Simulation summary

formula, case, theory, remark, formation energy relative to 0.75 perovskite SrTiO3 + 0.25 perovskite LaScO3 [meV per formula unit]
perovskite SrTiO3 with 2 La for Sr and 2 Sc for Ti in 8 formula units, "one quasi-random cell, stress-free", PBEsol, not checked against measurements, 52.1